compound	space group	system	functional	result
Cu2Ni3Sn2	Cm	+2.4% biaxial strain in the (100) plane	LDA	density of states N(E) averaged over approximately E_F ± 0.2 eV 0.626 states/eV per atom
Cu3Au-type Ir3Nb	-	-	PBE	density of states N(E) averaged over approximately E_F ± 0.2 eV 0.399 states/eV per atom; Fermi velocity averaged over the Fermi surface 5.935 10⁵ m/s; Hill shear modulus 205.7 GPa; Young's modulus E in the Hill approximation 507.4 GPa; second-order elastic constant C11 525.9 GPa; second-order elastic constant C12 212.5 GPa
4H-Ag	P6_3/mmc, #194	[1-100]–[0001] shear strain: +4.5%	SCC-DFTB (tight binding)	density of states N(E) averaged over approximately E_F ± 0.2 eV 0.336 states/eV per atom; Fermi velocity averaged over the Fermi surface 11.07 10⁵ m/s; E_strained − E_unstrained 1.243 meV per atom; shear stress σ_s 0.594 GPa
hexagonal Cu2La	P6/mmm, #191	-	PBE	density of states N(E) averaged over approximately E_F ± 0.2 eV 0.637 states/eV per atom; Fermi velocity averaged over the Fermi surface 5.244 10⁵ m/s